Simulation summary

When V2Pd3Pt3 (Pmmm) is calculated with GGA-PBEsol, the volume is 14.2 Å³/atom.

When ordered HfGa0.5Al1.5 (R-3m) is calculated with PET-MAD-S 1.6 (machine-learned potential), the bulk modulus is 119 GPa.

We ran GGA-PBEsol on ScCr4C4 (I4/m) and found that its density of states within about 0.2 eV of the Fermi level is 0.758 states/eV per atom.

We ran GGA-PBEsol on Ba4Hf3Se10 (I4/mmm) and found that its volume is 28.6 Å³/atom.

When ordered Mg0.25Cd0.75Te (Amm2) is calculated with HSE06 hybrid DFT, the calculated band gap is 1.85 eV.

We ran MS2 on a nanosheet of ordered NaBr0.5I0.5 (with the lattice vectors of Ag2BrI) (remark: doubtful) and found that its electron affinity is 2.16 eV.

We ran GGA-PBEsol on Ta2VRu3 (P63/mmc) and found that its volume is 14.9 Å³/atom.

We ran GGA-PBEsol on AgFe2SbTe4 (Ama2) (remark: not the ground state) and found that its net moment is 0.70 μB/atom.